| compound | functional | remark | electron barrier [eV] | hole barrier [eV] |
|---|---|---|---|---|
| Fm-3m NbN(100) contact to R-3c IrF₃(11-20) | r2SCAN+rVV10 with HSE06 band edges | this method failed a lab check: a barrier's change between two metals on one substrate | 2.31 | 0.918 |
| I4/mcm Mo2B(001) on P4/nmm SnO(001) | r2SCAN+rVV10 with HSE06 band edges | this method failed a lab check: a barrier's change between two metals on one substrate | -0.305 | 0.548 |
| Pm-3m Ti₃AlN(110) contact to Fd-3m Ca₂Nb₂O₇(110) | r2SCAN+rVV10 with HSE06 band edges | this method failed a lab check: a barrier's change between two metals on one substrate | 0.463 | 2.46 |
| Fd-3m LiZn(110) contact to I4₁/amd TiO₂(101) | r2SCAN+rVV10 with HSE06 band edges | this method failed a lab check: a barrier's change between two metals on one substrate | 0.0544 | 3.54 |